Computed values

HSE06 predicts that a (100)-oriented slab of GaCo3 (thickness ≈ 7 Å) has a D(E) averaged from about 0.2 eV below to about 0.2 eV above EF of 0.275 states/eV per atom, a degree of spin polarisation around EF of -12.79 % and a largest local magnetic moment (spin contribution) of 1.903 Bohr magnetons.
LDA predicts that tetragonal Y2La3Mg [P4/mmm] has a D(E) averaged from about 0.2 eV below to about 0.2 eV above EF of 1.404 states/eV per atom.
r2SCAN+SOC predicts that the (110) surface of CaMgLaAg [P4mm] (10.6 Å film) has a D(E) averaged from about 0.2 eV below to about 0.2 eV above EF of 0.868 states/eV per atom.
HSE06 predicts that the (11-20) surface of trigonal Sn6Au3Pd [P3m1] (4.5 Å thick film) has a D(E) averaged from about 0.2 eV below to about 0.2 eV above EF of 0.466 states/eV per atom.
r2SCAN+D3(BJ)-ATM predicts that the (001) surface of triclinic Nb3TaTi2 [P-1] (13.8 Å thick film) has a D(E) averaged from about 0.2 eV below to about 0.2 eV above EF of 1.427 states/eV per atom.
r2SCAN+SOC predicts that the (110) surface of W5Ag2 [C2/m] (4.4 Å film) has a D(E) averaged from about 0.2 eV below to about 0.2 eV above EF of 0.865 states/eV per atom.
r2SCAN+D3(BJ)-ATM gives the (110) surface of tetragonal AgPd4Ca5 [P4/mmm] (9.9 Å thick film) a D(E) averaged from about 0.2 eV below to about 0.2 eV above EF of 0.334 states/eV per atom.
HSE06 predicts that the (100) surface of orthorhombic Pd2Mo [Cmcm] (4.1 Å thick film) has a D(E) averaged from about 0.2 eV below to about 0.2 eV above EF of 0.759 states/eV per atom.
HSE06 gives the (110) surface of tetragonal W4Ti [I4/m] (5.0 Å thick film) a D(E) averaged from about 0.2 eV below to about 0.2 eV above EF of 0.676 states/eV per atom.
HSE06 predicts that hexagonal PbAgCe [P63mc] has a D(E) averaged from about 0.2 eV below to about 0.2 eV above EF of 0.108 states/eV per atom, a degree of spin polarisation around EF of 46.21 % and a largest local magnetic moment (spin contribution) of 1.007 Bohr magnetons.
PBEsol gives orthorhombic Ni2Nb [Cmcm] a D(E) averaged from about 0.2 eV below to about 0.2 eV above EF of 0.700 states/eV per atom, a Hill shear modulus of 64.84 GPa, a modulus of elasticity (Hill average) of 176.9 GPa, a Poisson's ratio (Hill) of 0.364, a polycrystalline longitudinal sound velocity of 5.773 km/s and a S-wave velocity of the polycrystalline material of 2.669 km/s.
HSE06 gives the (110) surface of tetragonal RhIr4 [I4/m] (12.8 Å thick film) a D(E) averaged from about 0.2 eV below to about 0.2 eV above EF of 0.875 states/eV per atom.